DFT results

We ran HSE06 on TaW2Al (Fm-3m) (on the lattice of TaW2Cu) and found that its density of states within about 0.2 eV of the Fermi level is 0.670 states/eV per atom and its mean Fermi velocity is 5.775 10⁵ m/s.